Task: estimate the ωB97M-V//ωB97X-D3(BJ) result for gaseous Ge(acac) (name: (acetylacetonato)germanium) (remark: not checked against measurements; a ground state's spin is unsure).
Answer: adiabatic electron affinity 0.60 eV

Q: What does HSE06 ΔSCF on r2SCAN geometries give for an O atom (neighbours Ga at 1.85 Å (which has 4 O), Ga at 1.90 Å (5 O), Ga at 1.99 Å (4 O); H at 2.21 Å; 2.22 Å from the defect) at interstitial H (charge -1; as H on metal; nearest metals Ga at 1.6 Å, Ga at 1.7 Å, Ga at 2.5 Å, Ga at 2.6 Å and Ga at 3.2 Å) in amorphous Ga2O3 (remark: not checked against measurements; a learned potential made the glass; usually not the lowest form at this charge; without the cell's charged background, about 0.2 eV higher per unit of positive charge)?
A: The core-level O 1s binding-energy shift (relative to its element's mean in the defect-free film) is -0.30 eV.

Task: estimate the rev-vdW-DF2 result for the reaction CH3C(O)CHC(CH2)O* → CH2C(O)CHC(CH2)O* + H* on Ru(0001).
Answer: C-H distance in the transition state (breaking bond) 1.44 Å, magnitude of the transition state's imaginary frequency (rigid slab) 803 cm-1, net Bader charge on the adsorbate in the transition state -1.03 e and zero-point correction to the forward barrier -0.12 eV

Q: What does PBEsol give for a free-standing 0.42 nm thick (100) film of CoAl (Pm-3m) (3 atomic layers, both faces Al-terminated, 300 K, current along [011]) (remark: not checked against measurements)?
A: The ballistic conductance per width (Fermi level shifted by -0.2 eV) is 4.74 G₀/nm, the ballistic conductance per width (Fermi level shifted by -0.1 eV) is 4.54 G₀/nm, the ballistic conductance per width (Fermi level shifted by +0.1 eV) is 5.46 G₀/nm and the ballistic conductance per width (Fermi level shifted by +0.2 eV) is 6.31 G₀/nm.

Task: estimate the rev-vdW-DF2 result for the reaction IrF* → Ir* + F* on Ir(211).
Answer: Ir-F distance in the transition state (breaking bond) 2.77 Å, magnitude of the transition state's imaginary frequency (rigid slab) 57 cm-1, net Bader charge on the adsorbate in the transition state -0.54 e and zero-point correction to the forward barrier -0.01 eV

Q: What does ωB97M-V//ωB97X-D3(BJ) give for gaseous Ru(acac)(CO)2 (name: (acetylacetonato)dicarbonylruthenium)?
A: The change in the cation's energy on relaxing from the neutral's geometry is -0.89 eV and the change in the anion's energy on relaxing from the neutral's geometry is -0.15 eV.

Q: What does r2SCAN+rVV10 give for the band of the bend of OH bonded to Si (mixed with the Si-O stretch of OH bonded to Si; motion of the slab's own bonds; one mode per cell) at the reacting site after the step O-H* + Si(nPr)Cl3 → O-Si(nPr)Cl2* + HCl on amorphous SiO<sub>2</sub> with 4.1 OH/nm² (1.5 nm² cell) (remark: not checked against measurements; one small patch, and a learned potential made the glass; the product may have lower forms)?
A: The infrared intensity (per cell, field normal to the surface) is 0.0 km/mol.

Q: What does transition-state theory on optB88-vdW//r2SCAN+rVV10 give for the reaction O-H* + Ru(EtCp)2 → O-Ru(EtCp)* + EtCpH (Ru(EtCp)2 = bis(ethylcyclopentadienyl)ruthenium) at a full inhibitor layer of acetylacetone (enol) (bound by Hacac + OH* → C5H7O2* + H2O; 3.3 per nm²), less one molecule per cell, on amorphous HfO<sub>2</sub> with 6.7 OH/nm² (1.19 nm² cell, gas at 10 Pa) (remark: not checked against measurements; a higher saddle may lie on the way; from a constrained structure, not a true saddle; one patch of a glass that a learned potential made; with estimated vibrations)?
A: The log10 of the reverse rate constant in s⁻¹ (250 °C) is 6.8 and the log10 of the reaction probability per collision (250 °C) is -26.2.